DFT results

Calculations on Sc3CuSn3 [C2/m] with DFT (r2SCAN) yield a shear modulus of 36.8 GPa, a Young's modulus of 95.6 GPa, a Poisson ratio of 0.30, a density of 6.05 g/cm³, a hydrostatic bulk modulus of 80.0 GPa and a universal anisotropy index of 0.98.